DFT results

Task: estimate the Boltzmann equation in r2SCAN+U, with Cd's mass set to 63.5 result for V₆CdCu₉Rb₂O₂₆ (Pm) (temperature: 300, mass of: Cd, mass: 63.5) (remark: without scattering by spins).
Answer: mean lattice thermal conductivity at 300 K by the Boltzmann equation in r2SCAN+U, with one element's mass changed 1.02 W/(m K), lattice thermal conductivity in its best direction at 300 K by the Boltzmann equation in r2SCAN+U, with one element's mass changed 1.34 W/(m K), lattice thermal conductivity in its worst direction at 300 K by the Boltzmann equation in r2SCAN+U, with one element's mass changed 0.63 W/(m K), ratio of the best direction's lattice thermal conductivity to the worst's at 300 K by the Boltzmann equation in r2SCAN+U, with one element's mass changed 2.13, mean lattice thermal conductivity with one isotope of each element at 300 K by the Boltzmann equation in r2SCAN+U, with one element's mass changed 1.02 W/(m K) and lattice thermal conductivity along a at 300 K by the Boltzmann equation in r2SCAN+U, with one element's mass changed 1.34 W/(m K)

Q: What does r²SCAN give for V₃ZrO₉ (C2/c) (remark: the magnetic order is undecided)?
A: The net magnetic moment is 0.1 μB/atom.

Q: What does r²SCAN give for Fe₂HoGe₂ (I4/mmm)?
A: The volume is 16 Å³/atom.

Q: What does r2SCAN+rVV10 give for a Sn₂BeMgP₄(101) slab (I4̄)?
A: The surface energy is 0.9 J/m2.